crystal & system & method & remark & result \\
\hline
amorphous gallium-zinc oxide (2:1 Ga:Zn) & Ga atom (bonded to 4 O; 4.00 Å from the defect) at an O vacancy holding one H (charge +1; as H on metal; the missing O was bonded to 2 Ga and 2 Zn; nearest metals Ga at 2.2 Å, Zn at 2.4 Å, Ga at 2.4 Å, Zn at 2.6 Å and Ga at 3.5 Å) & HSE06 on r2SCAN geometries & such values missed their lab check; a learned potential made the glass & ⁷¹Ga quadrupolar coupling constant C_Q -15.8 MHz \\
amorphous InGaZnO4 & Ga atom (bonded to 4 O; 3.67 Å from the defect) at interstitial H (charge +1; as a hydroxyl; nearest metals In at 2.5 Å, Zn at 2.5 Å, Zn at 2.5 Å, Ga at 2.8 Å and Zn at 3.1 Å) & r²SCAN & such values missed their lab check; a learned potential made the glass & ⁷¹Ga quadrupolar coupling constant C_Q 26.0 MHz; EFG asymmetry parameter η 0.55 \\
amorphous phase of In-Ga-Zn-O with 2:3:1 cation stoichiometry & Ga atom (bonded to 4 O; 3.83 Å from the defect) at an O vacancy holding one H (charge -1; as H on metal; the missing O was bonded to 2 In, 1 Ga and 1 Zn; nearest metals In at 1.7 Å, Zn at 2.2 Å, Ga at 2.3 Å, In at 3.1 Å and Ga at 3.4 Å) & r²SCAN & such values missed their lab check; a learned potential made the glass; it may ionize in a larger cell; metals trap two of the electrons, and in HSE06 such forms are almost never as stable as charge +1 & ⁷¹Ga quadrupolar coupling constant C_Q -16.0 MHz; EFG asymmetry parameter η 0.52 \\
amorphous indium-gallium oxide (2:1 In:Ga) & Ga atom (bonded to 4 O; to 5 O without the defect; 2.29 Å from the defect) at an O vacancy (charge 0; the missing O was bonded to 3 In and 1 Ga; nearest metals In at 2.0 Å, In at 2.1 Å, In at 2.1 Å, Ga at 2.3 Å and Ga at 4.0 Å) & LAK on r2SCAN geometries & such values missed their lab check; a learned potential made the glass; it may ionize in a larger cell & ⁷¹Ga quadrupolar coupling constant C_Q 19.6 MHz \\
amorphous indium-gallium oxide (3:1 In:Ga) & Ga atom (bonded to 4 O; 3.77 Å from the defect) at an O vacancy holding one H (charge -1; as H on metal; the missing O was bonded to 2 In and 2 Ga; nearest metals Ga at 1.8 Å, In at 2.3 Å, In at 2.6 Å, Ga at 3.4 Å and Ga at 3.5 Å) & r²SCAN & such values missed their lab check; a learned potential made the glass; the structure isn't a minimum in HSE06; it may ionize in a larger cell; metals trap two of the electrons, and in HSE06 such forms are almost never as stable as charge +1; includes a lasting rearrangement of the glass & ⁷¹Ga quadrupolar coupling constant C_Q -10.7 MHz; EFG asymmetry parameter η 0.74 \\
amorphous phase of In-Ga-Zn-O with 2:1:3 cation stoichiometry & Ga atom (bonded to 4 O; 3.98 Å from the defect) at interstitial H (charge -1; as H on metal; nearest metals In at 1.9 Å, In at 2.0 Å, In at 3.0 Å, Zn at 3.5 Å and Zn at 3.6 Å) & LAK on r2SCAN geometries & such values missed their lab check; a learned potential made the glass; usually not the lowest form at this charge; includes a lasting rearrangement of the glass & ⁷¹Ga quadrupolar coupling constant C_Q -13.1 MHz \\
amorphous gallium-zinc oxide (5:1 Ga:Zn) & Ga atom (bonded to 5 O at 1.92 to 1.97 Å), melt-quench model no. 3, without defects & LAK on r2SCAN geometries & such values missed their lab check; a learned potential made the glass & ⁷¹Ga quadrupolar coupling constant C_Q 13.9 MHz \\
amorphous In-Ga-Zn oxide (In:Ga:Zn = 3:2:1) & Ga atom (bonded to 4 O; 2.79 Å from the defect) at interstitial H (charge +1; as a hydroxyl; nearest metals Ga at 2.4 Å, Zn at 2.7 Å, In at 2.7 Å, Ga at 2.8 Å and In at 3.2 Å) & LAK on r2SCAN geometries & such values missed their lab check; a learned potential made the glass & ⁷¹Ga quadrupolar coupling constant C_Q 8.7 MHz \\
amorphous phase of In-Ga-Zn-O with 1:1:4 cation stoichiometry & Ga atom (bonded to 4 O; 3.80 Å from the defect) at an O vacancy holding one H (charge -1; as H on metal; the missing O was bonded to 1 In and 2 Zn; nearest metals Zn at 1.6 Å, Zn at 1.8 Å, In at 1.8 Å, In at 2.8 Å and Zn at 2.8 Å) & r²SCAN & such values missed their lab check; a learned potential made the glass; metals trap two of the electrons, and in HSE06 such forms are almost never as stable as charge +1 & ⁷¹Ga quadrupolar coupling constant C_Q 15.3 MHz; EFG asymmetry parameter η 0.70 \\
amorphous In-Ga-Zn oxide (In:Ga:Zn = 1:4:1) & Ga atom (neighbours O at 1.88, 1.89, 2.02 and 2.06 Å; H at 1.66 Å; nearest metal Zn at 3.04 Å; 1.66 Å from the defect) at interstitial H (charge -1; as H on metal; nearest metals Ga at 1.7 Å, Ga at 1.8 Å, Ga at 2.6 Å, Zn at 2.7 Å and In at 3.1 Å) & r²SCAN & such values missed their lab check; a learned potential made the glass; usually not the lowest form at this charge & ⁷¹Ga quadrupolar coupling constant C_Q -13.1 MHz; EFG asymmetry parameter η 0.18 \\
amorphous phase of In-Ga-Zn-O with 1:1:2 cation stoichiometry & Ga atom (neighbours O at 1.85, 1.85 and 1.85 Å; H at 1.62 Å; nearest metal In at 2.98 Å; 1.62 Å from the defect) at an O vacancy holding one H (charge +1; as H on metal; the missing O was bonded to 2 Ga and 1 Zn; nearest metals Ga at 1.7 Å, Zn at 2.1 Å, Ga at 2.4 Å, Zn at 3.5 Å and Zn at 3.6 Å) & LAK on r2SCAN geometries & such values missed their lab check; a learned potential made the glass & ⁷¹Ga quadrupolar coupling constant C_Q -11.4 MHz; EFG asymmetry parameter η 0.68 \\
amorphous phase of In-Ga-Zn-O with 5:1:6 cation stoichiometry & Ga atom (with a share of the trapped electrons; neighbours O at 1.87, 1.93 and 2.10 Å; H at 1.82 Å; nearest metal In at 2.77 Å; 1.59 Å from the defect) at an O vacancy holding one H (charge -1; as H on metal; the missing O was bonded to 2 In and 1 Ga; nearest metals Ga at 1.6 Å, In at 1.7 Å, In at 2.4 Å, Zn at 3.3 Å and Zn at 3.7 Å) & LAK on r2SCAN geometries & such values missed their lab check; a learned potential made the glass; it may ionize in a larger cell; metals trap two of the electrons, and in HSE06 such forms are almost never as stable as charge +1 & ⁷¹Ga quadrupolar coupling constant C_Q -12.3 MHz; EFG asymmetry parameter η 0.49 \\